Within hybrid DFT (HSE06), a single Cl-for-O substitution in a low-density model of amorphous InGaZnO4 at 5.53 g/cm³ (at an O site originally bonded to Ga at 1.85 Å, Zn at 1.93 Å, In at 2.14 Å) (remark: a learned potential made the glass; not checked against measurements; one site in one model; one of its charges may have a lower form; the ion has left its site, so it's more like an interstitial near a neutral vacancy; includes a lasting rearrangement of the glass) is found to have a (+1/−1) transition level below the conduction band of -0.36 eV.

Within HISS, a substitutional Hg impurity at the Ge site (Hg_Ge) in tetragonal GeO2 (net spin 1 μB at charge +1 and 2 μB at charge 0) (remark: such values missed their lab check) is found to have an energy released on relaxing charge state +1 from the equilibrium geometry of charge state 0 to its own of 0.97 eV, a Huang-Rhys parameter for charge state +1, from the relaxed geometry of charge state 0 of 14, an effective phonon energy ħΩ in charge state +1, along the +1/0 configuration coordinate of 63 meV, an energy released on relaxing charge state 0 from the equilibrium geometry of charge state +1 to its own of 1.11 eV, a Huang-Rhys parameter for charge state 0, from the relaxed geometry of charge state +1 of 16 and an effective phonon energy ħΩ in charge state 0, along the +1/0 configuration coordinate of 63 meV.

Ag migration by the vacancy mechanism in NbN (P-6m2) (on N's site, paired with a vacancy of N) was studied in DFT (r2SCAN) (remark: not checked against measurements; the host rearranges differently round the pair and the lone vacancy), where its vacancy–solute binding energy, positive for attraction equals 0.76 eV.

Within r2SCAN-D4/SMD//B3LYP-D4, the aqueous cleavage of the Si-O bond of Si(NH2)3-OSiH3 (a cluster model of silicon oxynitride) by HO2⁻ (keeping its O-O bond) (3 further explicit waters, etchant at 1 mol/L, associative path) (remark: this method missed its lab check) is found to have a relative Gibbs energy of intermediate 3 (adduct, 25 °C, separated reactants = 0) of 7.1 kJ mol⁻¹, a Gibbs free energy of the fourth transition state (Si-O bond cleavage) relative to the separated reactants at 25 °C of 46.4 kJ mol⁻¹ and a ΔG(separated reactants → product complex) at 25 °C of -10.4 kJ mol⁻¹.

A Zn atom (neighbours O at 1.97, 1.98 and 2.00 Å; nearest metal Zn at 2.81 Å; 1.9 Å from the defect) at an O vacancy with one H 2.0 Å away (charge 0; as H on metal; the missing O was bonded to 4 Zn; the metals nearest to the vacant site are Zn at 1.9 Å, Zn at 1.9 Å, Zn at 2.3 Å, Zn at 2.4 Å and Zn at 3.4 Å) in amorphous In-Zn oxide (In:Zn = 1:5) was studied in DFT (r2SCAN) (remark: not checked against measurements; a learned potential made the glass; it may ionize in a larger cell; the isotropic part lacks core polarization; this form is never the stable one in HSE06), where its a_iso(⁶⁷Zn) equals 209 MHz, its principal ⁶⁷Zn HFCC (smallest in magnitude) equals 201 MHz, its principal ⁶⁷Zn HFCC (middle in magnitude) equals 202 MHz and its ⁶⁷Zn hyperfine principal value (largest in magnitude) equals 224 MHz.

Within ωB97M-V/SMD//B3LYP-D4 with no outer waters, the aqueous conversion of [Zn(C6H12NO4)(H2O)2]⁺ (distorted octahedral, singlet, ligand bound by 2 alcohol OH, 1 amine N and 1 carboxyl O, protonated at coordinated alcohol O ×2) to [Zn(C6H12NO4)(H2O)]⁺ (trigonal bipyramidal, singlet, ligand bound by 2 alcohol OH, 1 amine N and 1 carboxyl O, protonated at coordinated alcohol O ×2) (balanced by liquid water; ligand, in any protonation state: bicinate) (remark: not checked against measurements) is found to have a standard-state Gibbs free energy change (25 °C) of 14.4 kJ mol⁻¹.

Within hybrid DFT (HSE06), a substitutional S impurity next to a substitutional S impurity (S_C–S_C) in diamond (C) (charge +1, spin 1/2, about C2h symmetry, nucleus: C with 3 C at 1.47 to 1.55 Å and 1 S at 1.67 Å, 1.67 Å from the atom with the most spin, mean of 2 alike) is found to have a smallest-magnitude principal component of the carbon-13 HFC tensor of -3.61 MHz, a middle principal component of the carbon-13 HFC tensor (ordered by magnitude) of -4.49 MHz, a principal ¹³C hyperfine coupling constant of largest magnitude of -6.70 MHz and a core spin-polarisation contribution to the ¹³C Fermi contact term of -0.18 MHz.

polar orthorhombic ZrO2 (space group Pca2_1) with 6.25% of the cations replaced by Al and 3.12% by W (stress-free, one quasi-random Zr29Al2WO64 cell, uniform polarization reversal through the tetragonal structure) was studied in DFT (PBEsol) (remark: not checked against measurements; the tetragonal structure is distorted), where its polarization switching barrier equals 25.8 meV per formula unit, its energy of the switched state relative to the initial state, with the dopant sites unchanged equals 9.4 meV per formula unit and its P_s = ΔP/2 along the c axis equals 45.6 μC cm⁻².

The band of the antisymmetric Ru-C stretch of CH bonded to two C and Ru (4 modes per cell) at the reacting site after the step RuCp2 → C10H9Ru* + H* (RuCp2 dissociates at a C-H bond of a ring) on Ir(111) with 0.25 ML of O in fcc hollows, (2×2) (1.0 nm² cell) was studied in r2SCAN+rVV10 (remark: not checked against measurements; the product may have lower forms), where its IR intensity per cell with the field normal to the surface equals 13 km/mol.

Within DFT (r2SCAN), an O atom (bonded to 3 In and 1 Zn; 2.93 Å from the defect) at an O vacancy holding two H (charge 0; as two H on metals; the missing O was bonded to 2 In and 1 Ga; nearest metals In at 1.8 Å, Ga at 2.0 Å, In at 2.9 Å, Zn at 3.1 Å and In at 3.3 Å) in a-InGaZnO (In:Ga:Zn = 3:1:1) (remark: such values missed their lab check; a learned potential made the glass; includes a lasting rearrangement of the glass) is found to have a ¹⁷O quadrupolar coupling constant C_Q of -3.67 MHz and a quadrupolar asymmetry parameter η_Q of 0.77.

Within LDA on PBEsol geometries, antisite mixing between the sublattices of Nb3Al (Pm-3n) (long-range order parameter 0.75, where 1 is ordered and 0 random) is found to have a g(E_F), electronic density of states per atom at the Fermi level of 1.0 states/(eV atom) and an energy per atom relative to the perfect crystal of 0.012 eV/atom.

A recoiling S atom in WS2 (2H polytype, bonded to 3 W, 168-atom cell at 0 K, at r2SCAN+rVV10's lattice, kicked about 3° off [11-20], 47° from pointing at a bonded neighbour, on a line that passes 0.2 Å from the S atom 3.2 Å ahead, one trajectory after a recoil of 24.8 eV) was studied in r2SCAN molecular dynamics, where its PKA displacement magnitude Δr(t = 39.26 fs) equals 2.70 angstrom, its PKA displacement magnitude Δr(t = 58.48 fs) equals 3.29 angstrom, its PKA displacement magnitude Δr(t = 89.48 fs) equals 3.46 angstrom, its PKA displacement magnitude Δr(t = 131.27 fs) equals 3.17 angstrom, its PKA displacement magnitude Δr(t = 198.7 fs) equals 3.50 angstrom and its PKA displacement magnitude Δr(t = 294.83 fs) equals 2.66 angstrom.